Calculated properties

| Formula | Space group | System | Method | Remark | Calculated widest gap near the Fermi level [eV] |
|---|---|---|---|---|---|
| Li2CoGeS4 | Pc | neutral Li-on-Ge antisite, 32-atom cell | DFT-HSE06 | doubtful | 0.691 |